DFT results

r²SCAN+SOC predicts that Sr4IrAu (No. 123) has a density of electronic states g(E) within roughly 0.4 eV on either side of the Fermi level of 0.341 states/eV per atom.
r²SCAN predicts that Mg6In2N (No. 225) has a ΔE_f of -0.30 eV per atom.
HSE predicts that Ta2NbHfN4 (No. 25) has a computed energy band gap of 0.00 eV.
WC gives HfAuAl (No. 216) (remark: doubtful) a m_h* (harmonic average over directions) of 1.083 m0.
r²SCAN+D3(BJ)-ATM gives Si5C3 (No. 160) (-1% uniaxial strain along [0001]) a computed energy band gap of 0.00 eV.
r²SCAN gives Ge3N4 (P31c) (+2.4% uniaxial strain along [11-20], other dimensions held) a computed energy band gap of 2.43 eV.
GW (G₀W₀@HSE06) gives BeO (No. 176) a computed energy band gap of 9.54 eV. In experiments on BeO (P63mc), the band gap is 10.6 eV.
r²SCAN+D3(BJ) predicts that CaGaH5 (No. 4) (+1% biaxial strain in the (001) plane) has a computed energy band gap of 2.89 eV.
r²SCAN predicts that Mg2Y6Ga3Si (I4mm) has a volumetric mass density of 4.733 g/cm3, an average nearest-neighbor distance ⟨d_NN⟩ of 3.096 Å, a unit cell dimension a of 5.138 Å, a c lattice constant of 21.77 Å, an average nearest-neighbor distance around Ga (CN = 8) of 3.106 Å and an average nearest-neighbor distance around Si (CN = 8) of 3.094 Å.
r²SCAN predicts that Mg2Sn4Bi3As (No. 8) has a mean atomic volume of 29.4 Å3/atom.
HSE gives InBiTa2O8 (No. 2) (remark: doubtful: the cell and its end members may not have kept one structure) a mixing enthalpy with respect to P-1 BiTaO4 and P-1 InTaO4 of 9.396 meV atom⁻¹.
GGA-PBEsol predicts that VCuGa2 (No. 123) has a ΔE_f of -0.22 eV per atom.
GGA-PBEsol predicts that PtPd3 (No. 166) has a mean atomic volume of 14.7 Å3/atom.
HSE predicts that LuInGa2N4 (No. 156) has a computed lowest direct band-gap energy E_dir of 1.956 eV and a m_h* (harmonic average over directions) of 0.714 m0.
GGA-PBEsol predicts that TaV2MoO6 (No. 146) (remark: doubtful: it relaxed to a cell whose proportions differ from the given one's by over 8%; without LO-TO splitting) has a highest Γ-point phonon frequency of 662 cm⁻¹.
optB86b-vdW gives HfGe2 (Cmcm) (+2% uniaxial strain along [001]) a density of electronic states g(E) within roughly 0.2 eV on either side of the Fermi level of 0.277 states/eV per atom.
PET-OMAD-S (machine-learned potential) predicts that ordered Ge0.4Si0.6 (No. 166) has a lattice thermal conductivity at 300 K, averaged over x, y and z of 55.77 W/(m K), a κ_L perpendicular to c at 300 K of 63.68 W/(m K), a phonon thermal conductivity along the c-axis at 300 K of 39.94 W/(m K) and a κ_l,avg (300 K, no isotope scattering) of 64.84 W/(m K).
r²SCAN predicts that Ba4Pd3PtTe4 (No. 5) has a m_h* (harmonic average over directions) of 0.171 m0, a polycrystalline shear modulus in the Voigt-Reuss-Hill approximation of 24.52 GPa, an E_VRH of 64.47 GPa, an ω_max(Γ) of the simulation cell of 160.5 cm⁻¹, a mixing enthalpy with respect to I41md BaPdTe and I41md BaPtTe of 1.069 meV atom⁻¹ and a Voigt-Reuss-Hill Poisson ratio ν_VRH of 0.315.
OFR2 gives Y2AlSi2 (No. 71) a density of electronic states g(E) within roughly 0.2 eV on either side of the Fermi level of 0.480 states/eV per atom.
GGA-PBEsol gives Pb2Sb2O4BrCl (Amm2) a polycrystalline transverse sound velocity of 1.888 km/s and a Debye characteristic temperature from elastic data of 235.3 K.
GGA-PBEsol gives SrBe2P2 (No. 139) a wavenumber of the lowest-lying optical phonon at the Brillouin zone centre (negative if imaginary) of 112.3 cm⁻¹.
GGA-PBEsol gives HfAl2Si (No. 63) a ρ(300 K) of 18.6 μΩ·cm.
r²SCAN gives NbAlW10 (No. 2) a mean atomic volume of 15.9 Å3/atom.
GGA-PBEsol gives SrCa2Ga2As4 (No. 12) a wavenumber of the lowest-lying optical phonon at the Brillouin zone centre (negative if imaginary) of 71.48 cm⁻¹.